CrNi₂Se₆ [C2/m] by r2SCAN+rVV10 -> net magnetic moment of the monolayer 2.71 μB per formula unit, layer thickness between outermost atomic planes 2.93 Å, d_interlayer (bulk) 5.64 Å, min. interlayer contact length 3.46 Å
Ca4MgN [Cmcm] by r2SCAN+rVV10 -> net magnetic moment of the monolayer 0.14 μB per formula unit, layer thickness between outermost atomic planes 6.84 Å, d_interlayer (bulk) 9.29 Å, min. interlayer contact length 3.62 Å
FeBr₃ (ferric bromide) [R3̄] by r2SCAN+U+rVV10 -> net magnetic moment of the monolayer 5 μB per formula unit, layer thickness between outermost atomic planes 2.94 Å, lattice strain on going from bulk to free-standing monolayer 0.2 %, d_interlayer (bulk) 6.14 Å, min. interlayer contact length 3.82 Å
CoTa2Se5 [Cmcm] by r2SCAN+rVV10 -> net magnetic moment of the monolayer 0.87 μB per formula unit, layer thickness between outermost atomic planes 4.42 Å, lattice strain on going from bulk to free-standing monolayer 0.0 %, d_interlayer (bulk) 6.52 Å, min. interlayer contact length 3.72 Å
Cr₂AsTe₆ [P3̄1m] by r2SCAN+rVV10 -> net magnetic moment of the monolayer 4.82 μB per formula unit, layer thickness between outermost atomic planes 3.28 Å, lattice strain on going from bulk to free-standing monolayer -6.2 %, d_interlayer (bulk) 5.57 Å, min. interlayer contact length 3.34 Å
Mg₄NiO₆H₂ [P3̄m1] by r2SCAN+U+rVV10 -> net magnetic moment of the monolayer 2 μB per formula unit, layer thickness between outermost atomic planes 13.61 Å, lattice strain on going from bulk to free-standing monolayer 0.0 %, d_interlayer (bulk) 14.47 Å, min. interlayer contact length 1.92 Å
TaS2 [P63/mmc] by r2SCAN+rVV10 -> net magnetic moment of the monolayer 0.70 μB per formula unit, layer thickness between outermost atomic planes 3.11 Å, lattice strain on going from bulk to free-standing monolayer 0.0 %, d_interlayer (bulk) 6.68 Å, min. interlayer contact length 3.56 Å
Ta₃Te₄Se₂ [C2/m] by r2SCAN+rVV10 -> net magnetic moment of the monolayer 0.28 μB per formula unit, layer thickness between outermost atomic planes 3.95 Å, d_interlayer (bulk) 6.66 Å, min. interlayer contact length 3.56 Å
PaHTeI [R3m] by r2SCAN+rVV10 -> net magnetic moment of the monolayer 1 μB per formula unit, layer thickness between outermost atomic planes 4.18 Å, lattice strain on going from bulk to free-standing monolayer 0.2 %, d_interlayer (bulk) 7.53 Å, min. interlayer contact length 4.09 Å
Rh₃Ba₈O [R3̄m] by r2SCAN+rVV10 -> net magnetic moment of the monolayer 0.92 μB per formula unit, layer thickness between outermost atomic planes 3.46 Å, lattice strain on going from bulk to free-standing monolayer 0.4 %, d_interlayer (bulk) 7.37 Å, min. interlayer contact length 4.70 Å
CoCl₂ (cobalt dichloride) [R3̄m] by r2SCAN+U+rVV10 -> net magnetic moment of the monolayer 3 μB per formula unit, layer thickness between outermost atomic planes 2.66 Å, lattice strain on going from bulk to free-standing monolayer 0.0 %, d_interlayer (bulk) 5.72 Å, min. interlayer contact length 3.69 Å
Cr₂Te₂IBr [Pmm2] by r2SCAN+rVV10 -> net magnetic moment of the monolayer 6.09 μB per formula unit, layer thickness between outermost atomic planes 6.02 Å, d_interlayer (bulk) 8.09 Å, min. interlayer contact length 3.96 Å
YGdBr₆ [C2] by r2SCAN+rVV10 -> net magnetic moment of the monolayer 7 μB per formula unit, layer thickness between outermost atomic planes 3.20 Å, d_interlayer (bulk) 6.36 Å, min. interlayer contact length 3.91 Å
VS₂ (vanadium disulfide) [P6₃/mmc] by r2SCAN+rVV10 -> net magnetic moment of the monolayer 1 μB per formula unit, layer thickness between outermost atomic planes 2.96 Å, lattice strain on going from bulk to free-standing monolayer 0.0 %, d_interlayer (bulk) 6.04 Å, min. interlayer contact length 3.58 Å
VSe₂ (vanadium diselenide) [Fmm2] by r2SCAN+rVV10 -> net magnetic moment of the monolayer 1 μB per formula unit, layer thickness between outermost atomic planes 3.16 Å, d_interlayer (bulk) 6.48 Å, min. interlayer contact length 3.71 Å
MnSe₂ (manganese diselenide) [Cmce] by r2SCAN+rVV10 -> net magnetic moment of the monolayer 3 μB per formula unit, layer thickness between outermost atomic planes 2.80 Å, d_interlayer (bulk) 5.86 Å, min. interlayer contact length 3.55 Å
YYbCl₆ [C2] by r2SCAN+rVV10 -> net magnetic moment of the monolayer 1 μB per formula unit, layer thickness between outermost atomic planes 2.91 Å, d_interlayer (bulk) 5.86 Å, min. interlayer contact length 3.67 Å
GdBr₂F [P6₃/mmc] by r2SCAN+rVV10 -> net magnetic moment of the monolayer 7 μB per formula unit, layer thickness between outermost atomic planes 3.87 Å, lattice strain on going from bulk to free-standing monolayer 0.0 %, d_interlayer (bulk) 6.98 Å, min. interlayer contact length 3.88 Å
NbSeS [P3̄m1] by r2SCAN+rVV10 -> net magnetic moment of the monolayer 0.87 μB per formula unit, layer thickness between outermost atomic planes 3.22 Å, lattice strain on going from bulk to free-standing monolayer 0.0 %, d_interlayer (bulk) 6.26 Å, min. interlayer contact length 3.49 Å
Na2MoCl6 [R-3] by r2SCAN+U+rVV10 -> net magnetic moment of the monolayer 2 μB per formula unit, layer thickness between outermost atomic planes 2.78 Å, lattice strain on going from bulk to free-standing monolayer 0.2 %, d_interlayer (bulk) 5.62 Å, min. interlayer contact length 3.64 Å
RhPtS₄ [C2/m] by r2SCAN+rVV10 -> net magnetic moment of the monolayer 1 μB per formula unit, layer thickness between outermost atomic planes 2.52 Å, lattice strain on going from bulk to free-standing monolayer -1.3 %, d_interlayer (bulk) 4.77 Å, min. interlayer contact length 3.10 Å
NpIClF [R3m] by r2SCAN+rVV10 -> net magnetic moment of the monolayer 4 μB per formula unit, layer thickness between outermost atomic planes 3.93 Å, lattice strain on going from bulk to free-standing monolayer 0.0 %, d_interlayer (bulk) 7.06 Å, min. interlayer contact length 3.96 Å
FeCl3 [R-3] by r2SCAN+U+rVV10 -> net magnetic moment of the monolayer 5 μB per formula unit, layer thickness between outermost atomic planes 2.74 Å, lattice strain on going from bulk to free-standing monolayer 0.2 %, d_interlayer (bulk) 5.78 Å, min. interlayer contact length 3.63 Å
IrMnCl₆ [C2] by r2SCAN+U+rVV10 -> net magnetic moment of the monolayer 4 μB per formula unit, layer thickness between outermost atomic planes 2.71 Å, d_interlayer (bulk) 5.63 Å, min. interlayer contact length 3.48 Å
VTe₄ [P4/nbm] by r2SCAN+rVV10 -> net magnetic moment of the monolayer 1.31 μB per formula unit, layer thickness between outermost atomic planes 3.31 Å, lattice strain on going from bulk to free-standing monolayer -0.2 %, d_interlayer (bulk) 7.19 Å, min. interlayer contact length 4.20 Å
HfCu₂NaCl₈ [P1̄] by r2SCAN+rVV10 -> net magnetic moment of the monolayer 1 μB per formula unit, layer thickness between outermost atomic planes 3.10 Å, d_interlayer (bulk) 5.66 Å, min. interlayer contact length 3.59 Å
RhCrSe₄ [C2/m] by r2SCAN+rVV10 -> net magnetic moment of the monolayer 2.67 μB per formula unit, layer thickness between outermost atomic planes 3.06 Å, d_interlayer (bulk) 5.40 Å, min. interlayer contact length 3.30 Å
Nb₇Se₁₂ [C2/m] by r2SCAN+rVV10 -> net magnetic moment of the monolayer 0.81 μB per formula unit, layer thickness between outermost atomic planes 9.90 Å, lattice strain on going from bulk to free-standing monolayer 0.0 %, d_interlayer (bulk) 13.04 Å, min. interlayer contact length 3.72 Å
W₂CoCl₁₀ [Cc] by r2SCAN+U+rVV10 -> net magnetic moment of the monolayer 1 μB per formula unit, layer thickness between outermost atomic planes 2.90 Å, d_interlayer (bulk) 5.76 Å, min. interlayer contact length 3.51 Å
V₂EuO₂F₈ [P1̄] by r2SCAN+rVV10 -> net magnetic moment of the monolayer 7 μB per formula unit, layer thickness between outermost atomic planes 6.31 Å, d_interlayer (bulk) 6.36 Å, min. interlayer contact length 2.69 Å
CrTeCl [P3m1] by r2SCAN+rVV10 -> net magnetic moment of the monolayer 3 μB per formula unit, layer thickness between outermost atomic planes 2.97 Å, lattice strain on going from bulk to free-standing monolayer -0.2 %, d_interlayer (bulk) 6.21 Å, min. interlayer contact length 3.66 Å
CrO₅P [P4/n] by r2SCAN+U+rVV10 -> net magnetic moment of the monolayer 1 μB per formula unit, layer thickness between outermost atomic planes 5.84 Å, lattice strain on going from bulk to free-standing monolayer -1.6 %, d_interlayer (bulk) 4.44 Å, min. interlayer contact length 2.86 Å